DFT-r2SCAN run on TaNb14Rh intermetallic [P4/mmm, #123] finished: rigidity modulus = 48.7 GPa, elastic modulus (E) = 134 GPa, Poisson's ratio = 0.38, calculated density = 9.30 g cm⁻³, modulus of hydrostatic compression = 185 GPa, universal elastic anisotropy (A_U) = 0.65
DFT-r2SCAN run on TiVMnFe [F-43m] finished: net magnetic moment μ = 0.3 μB per atom
r²SCAN+rVV10 run on cesium lithium neptunium selenide Cs2Li2NpSe4 [C2/m, #12] finished: Li–Se nearest-neighbor distance = 2.53 Å, Np–Se nearest-neighbor distance = 2.82 Å, Cs–Se nearest-neighbor distance = 3.63 Å
DFT-r2SCAN run on magnesium gold germanide Mg3Au2Ge [P4/mmm, #123] finished: Au-5d N(E_F) per eV per Au atom = 0.047, Ge-4s N(E_F) per eV per Ge atom = 0.059, Ge-4p N(E_F) per eV per Ge atom = 0.49
DFT-r2SCAN run on SmPN3 [C2/c, #15] finished: shortest N–N distance = 1.53 Å, P–N nearest-neighbor distance = 1.59 Å, Sm–N nearest-neighbor distance = 2.39 Å
DFT-r2SCAN run on Ta2Co5ZnB2 [P4/mbm] (remark: metallic, and in good metals electrons carry most of the heat) finished: ratio of bulk to shear moduli (K/G) = 2.07, longitudinal wave speed c_L = 5.79 km s⁻¹, speed of sound (transverse waves) = 3.14 km s⁻¹, average elastic wave velocity v_m = 3.50 km s⁻¹, Debye temperature = 471 K, lower limit of lattice thermal conductivity = 1.4 W/(m·K)
DFT-r2SCAN run on barium lanthanum indium oxide BaLaInO4 [Pca2_1, #29] finished: ratio of bulk to shear moduli (K/G) = 2.52, longitudinal wave speed c_L = 5.06 km s⁻¹, speed of sound (transverse waves) = 2.58 km s⁻¹, average elastic wave velocity v_m = 2.89 km s⁻¹, Debye temperature = 338 K, lower limit of lattice thermal conductivity = 0.88 W/(m·K)
r²SCAN+rVV10 run on thallium magnesium neptunium bromide TlMgNpBr6 [P-31c, #163] finished: μ_0M_s = 0.15 T
DFT-r2SCAN run on BaLa3Ag4 [P4/mmm] finished: rigidity modulus = 16.9 GPa, elastic modulus (E) = 45.2 GPa, Poisson's ratio = 0.34, calculated density = 7.05 g cm⁻³, modulus of hydrostatic compression = 45.9 GPa, universal elastic anisotropy (A_U) = 0.11
DFT-r2SCAN run on ytterbium bismuth oxide YbBiO4 [P2/c, #13] finished: distance to the convex hull = 0.0 meV/atom, E_coh = 4.63 eV/atom, calculated density = 9.73 g cm⁻³, ΔE_f with SOC = -1.965 eV/atom
r²SCAN+U+rVV10 run on francium nickel chloride Fr2NiCl4 [I4/mmm, #139] finished: EFG tensor eigenvalue V_zz for Fr = 3.85 ×10²¹ V/m², (V_xx − V_yy)/V_zz at the Fr site = 0.00, EFG tensor eigenvalue V_zz for Ni = -5.73 ×10²¹ V/m², (V_xx − V_yy)/V_zz at the Ni site = 0.00, Ni NQCC (absolute value) = 22.4 MHz, max. NQR freq. (Ni) = 11.2 MHz
DFT-r2SCAN run on CaNi2Sn intermetallic [P6_3/mmc, #194] finished: interband ε_2 at 3 eV = 6.1, interband ε_2 at 5 eV = 4.8
DFT-r2SCAN run on gadolinium scandium vanadium oxide GdScV2O8 [I-4m2, #119] finished: calculated min. direct gap = 3.14 eV
r²SCAN+rVV10 run on RbMgInBi2 intermetallic [I-4m2, #119] finished: In–Bi nearest-neighbor distance = 2.99 Å, Mg–Bi nearest-neighbor distance = 2.99 Å, Rb–Bi nearest-neighbor distance = 3.89 Å
DFT-r2SCAN run on BaAsO3 [P1, #1] finished: electron DOS effective mass = 1.6 m_e, effective conduction band density of states (300 K) = 4.9e+19 per cm³, gap to the next-higher conduction band = 1.11 eV, valence-band hole effective mass = 4.3 m_e, hole DOS mass m_dh = 12 m_e, valence band effective density of states N_v at 300 K = 9.9e+20 per cm³
r²SCAN+rVV10 run on C13H19NO [Cc, #9] finished: H–O nearest-neighbor distance = 0.97 Å, C–H nearest-neighbor distance = 1.08 Å, C–N nearest-neighbor distance = 1.15 Å, shortest C–C distance = 1.33 Å, C–O nearest-neighbor distance = 1.43 Å
DFT-r2SCAN run on Pt2TlSn intermetallic [Pmmn, #59] finished: reflectance at 450 nm = 50 %, reflectance at 550 nm = 58 %, reflectance at 633 nm = 60 %, reflectance at 650 nm = 60 %
DFT-r2SCAN run on NiCu2 intermetallic [C2/m, #12] finished: elastic constant C44 = 57.9 GPa, elastic constant C55 = 82.4 GPa, elastic constant C66 = 60.5 GPa, elastic constant C15 = -31.0 GPa, elastic constant C25 = 19.9 GPa, elastic constant C35 = 11.9 GPa
r²SCAN+rVV10 run on Ba2Ca2BiAsO [I4mm, #107] finished: ⟨q_Bader⟩(Ba) = 1.29 e, ⟨q_Bader⟩(Ca) = 1.43 e, ⟨q_Bader⟩(Bi) = -1.90 e, ⟨q_Bader⟩(As) = -2.00 e, ⟨q_Bader⟩(O) = -1.53 e
DFT-r2SCAN run on La3Pd2Sn3 [Cmcm] finished: unscreened plasma energy of the conduction electrons = 2.27 eV, smallest eigenvalue of the unscreened plasma frequency tensor = 1.68 eV, lowest plasmon energy = 12.40 eV, opaque-surface solar absorptance α_sol = 51 %, daylight transmission at 10 nm thickness = 28 %, width of the hyperbolic region = 0.00 eV
DFT-r2SCAN run on Li2ZrF6 [P21/c] finished: Li–F nearest-neighbor distance = 1.89 Å, Zr–F nearest-neighbor distance = 2.02 Å
DFT-r2SCAN run on yttrium indium germanide Y3InGe [Fmm2, #42] finished: n(Ge 4s) per atom summed over filled states = 1.4, mean energy of the filled germanium 4s states measured from the Fermi level = -8.51 eV, n(Ge 4p) per atom summed over filled states = 3.2, mean energy of the filled germanium 4p states measured from the Fermi level = -2.24 eV
r²SCAN+rVV10 run on K2PuCl4F2 [C2/m] finished: valence band effective density of states N_v at 300 K = 4.3e+20 per cm³, splitting between the top valence band and the next same-spin band = 0.00 eV, energy distance to the opposite-spin VBM = 0.70 eV
DFT-r2SCAN run on La3RhAg2In3 intermetallic [P-62m, #189] finished: interband ε_2 at 3 eV = 11, interband ε_2 at 5 eV = 6.5